DFT results

r2SCAN+rVV10 run on m-ZrO₂(1̄11) hydroxylated with 4.5 bridging OH nm⁻², reaction O-H* + Ru(acac)3 → O-Ru(acac)2* + Hacac (Ru(acac)3 = tris(acetylacetonato)ruthenium), 1.33 nm² surface unit cell (remark: not checked against measurements) finished: ΔE, separated reactants → adsorbed products = -1.44 eV, reaction energy from the separated reactants to the separated products = 0.40 eV, ΔE_rxn (separated reactants → separated products, surface annealed) = -0.94 eV, gaseous product desorption energy = 1.84 eV
optB88-vdW//r2SCAN+rVV10 run on bare Cu(100), reaction [C6H6N]* + Ru(EtCp)2 → EtCp* + [C6H6N]Ru(EtCp) (Ru(EtCp)2 = bis(ethylcyclopentadienyl)ruthenium) at a full inhibitor layer of aniline (bound by aniline → C6H6N* + ½ H2; 3.9 per nm²), 1.01 nm² cell (remark: not checked against measurements; a surface atom is drawn up, over an unknown barrier) finished: reaction energy from the separated reactants to the separated products = 2.99 eV
HSE06-D3(BJ)//r2SCAN+rVV10 run on amorphous WO3 with 4.1 OH per nm² (a model of tungsten's native oxide), reaction O-H* + Ru(chd)(CO)3 → O-Ru(CO)3(chd·H)* (Ru(chd)(CO)3 = tricarbonyl(1,3-cyclohexadiene)ruthenium), 1.46 nm² cell (remark: not checked against measurements; one patch of a glass that a learned potential made) finished: ΔE, separated reactants → adsorbed products = -0.98 eV
RPBE//r2SCAN+rVV10 run on clean (110) facet of Ta, reaction SiMe3(NMe2) → SiMe3* + NMe2* (SiMe3(NMe2) = (dimethylamino)trimethylsilane), 1.23 nm² surface unit cell (remark: not checked against measurements) finished: ΔE, separated reactants → adsorbed products = -0.34 eV
optB88-vdW//r2SCAN+rVV10 run on Ru(0001), with a quarter layer of O in hcp hollows (2×2), reaction [C4H9S]* + MoO2Cl2 → Cl* + [C4H9S]MoO2Cl at a full inhibitor layer of butanethiol (bound by BuSH → C4H9S* + ½ H2; 5.7 per nm²), 1.76 nm² cell (remark: not checked against measurements) finished: ΔE, separated reactants → adsorbed products = 1.03 eV, reaction energy from the separated reactants to the separated products = 0.47 eV
optB88-vdW//r2SCAN+rVV10 run on a-HfO₂ slab with 6.7 surface OH per nm², reaction C6H15Si* + H2O → C6H16OSi + H* at a full inhibitor layer of butyl(dimethylamino)dimethylsilane (bound by SiMe2(nBu)(NMe2) + H* → SiC6H15* + C2H7N; 2.5 per nm²), 1.19 nm² surface unit cell (remark: r2SCAN+rVV10 missed its lab check on layers' densities and losses; one patch of a glass that a learned potential made; other bonds change too) finished: reaction energy from the separated reactants to the separated products = 1.30 eV, gaseous product desorption energy = 1.49 eV
r2SCAN+rVV10 run on O-terminated TiN(111) with 1 ML O on the sites of the next N layer and H on 1/3 of the O atoms, reaction O-H* + Hf(MeCp)2Me2 → O-Hf(MeCp)Me2* + MeCpH (Hf(MeCp)2Me2 = dimethylbis(methylcyclopentadienyl)hafnium), 1.62 nm² surface unit cell (remark: not checked against measurements) finished: reaction energy from the separated reactants to the separated products = -0.84 eV
optB88-vdW//r2SCAN+rVV10 run on a-SiO₂ slab with 4.1 surface OH per nm², reaction O-H* + Ru(EtCp)2 → O-Ru(EtCp)* + EtCpH (Ru(EtCp)2 = bis(ethylcyclopentadienyl)ruthenium) at a full inhibitor layer of octylphosphonic acid (bound by OctPO3H2 + OH* → PC8H18O3* + H2O; 4.1 per nm²), less one molecule per cell,, 1.45 nm² surface unit cell (remark: not checked against measurements; one patch of a glass that a learned potential made; the reference layer relaxed to a lower form; the slab has a lower form) finished: ΔE, separated reactants → adsorbed products = 1.17 eV
r2SCAN+rVV10 run on 0.50 ML O/Mo(110) in the (2×1) phase (3-fold hollow sites), reaction [C4H9S]* + Hf(NMe2)4 → NMe2* + [C4H9S]Hf(NMe2)3 (Hf(NMe2)4 = tetrakis(dimethylamido)hafnium) at a full inhibitor layer of butanethiol (bound by BuSH → C4H9S* + ½ H2; 5.0 per nm²), less one molecule per cell,, 1.82 nm² surface unit cell (remark: not checked against measurements; the reference layer relaxed to a lower form) finished: ΔE, separated reactants → adsorbed products = 1.01 eV
optB88-vdW//r2SCAN+rVV10 run on amorphous TiO2 with 4.1 OH per nm², reaction Mo(C6H6)2 → Mo(C6H6)* + C6H6, 1.46 nm² cell (remark: not checked against measurements; a structure isn't fully relaxed; one patch of a glass that a learned potential made) finished: reaction energy from the separated reactants to the separated products = 0.02 eV
HSE06-D3(BJ)//r2SCAN+rVV10 run on Si(100)-(2×1), with one Cl on each dimer atom, reaction MoCl5 → MoCl4(Cl)* + Cl* (in which the surface's Si-Cl bond parts, with what it took from the surface in brackets), 1.18 nm² cell (remark: not checked against measurements) finished: ΔE, separated reactants → adsorbed products = -0.45 eV
HSE06-D3(BJ)//r2SCAN+rVV10 run on hexagonal-phase La₂O₃(0001) hydroxylated to 10.0 OH groups/nm², reaction O-H* + MoO2Cl2 → O-MoOCl2(OH)*, 1.20 nm² surface unit cell (remark: not checked against measurements; other bonds change too; the slab has a lower form; the surface has many forms, and lower ones may exist) finished: ΔE, separated reactants → adsorbed products = -2.50 eV
HSE06-D3(BJ)//r2SCAN+rVV10 run on AlN(0001), with NH2 on three in four of the top Al atoms and NH3 on the rest, carrying the product of N-H* + Ru(cymene)(chd) → N-Ru(cymene)(chd·H)*, reaction Ru(cymene)(chd·H)* + H2 → RuH(cymene)* + chd·H2, 1.00 nm² surface unit cell (remark: not checked against measurements; the polar slab has an unscreened field; the precursor's own reaction is doubtful) finished: ΔE, separated reactants → adsorbed products = -1.26 eV, reaction energy from the separated reactants to the separated products = -0.46 eV, ΔE_rxn (separated reactants → separated products, surface annealed) = -0.67 eV, gaseous product desorption energy = 0.80 eV
rev-vdW-DF2//r2SCAN+rVV10 run on bare tetragonal W₂N(001), β-Mo₂N-type, reaction Ru(EtCp)2 → C14H17Ru* + H* (by C-H scission, on the surface's metal atoms; Ru(EtCp)2 = bis(ethylcyclopentadienyl)ruthenium) at a full inhibitor layer of (dimethylamino)trimethylsilane (bound by SiMe3(NMe2) → SiC5H14N* + ½ H2; 2.0 per nm²), less one molecule per cell,, 1.46 nm² surface unit cell (remark: not checked against measurements; its electronic state is in doubt; the slab has a lower form) finished: ΔE, separated reactants → adsorbed products = -1.44 eV
optB88-vdW//r2SCAN+rVV10 run on clean Ge(100)-p(2×2) with buckled dimers, reaction Si3H8 → SiH(SiH3)2* + H*, 1.28 nm² surface unit cell (remark: not checked against measurements) finished: ΔE, separated reactants → adsorbed products = -1.74 eV
rev-vdW-DF2//r2SCAN+rVV10 run on a-Al₂O₃ slab with 7.2 surface OH per nm², reaction O-H* + SiMe3(NMe2) → O-SiMe3* + HNMe2 (SiMe3(NMe2) = (dimethylamino)trimethylsilane), 1.11 nm² surface unit cell (remark: not checked against measurements; one patch of a glass that a learned potential made; the slab has a lower form) finished: ΔE, separated reactants → adsorbed products = -1.77 eV, gaseous product desorption energy = 0.82 eV